First-principles data

At the HSE06 level, cubic LaFeAl3 (#221) shows a D(E) averaged from about 0.4 eV below to about 0.4 eV above EF of 0.239 states/eV per atom.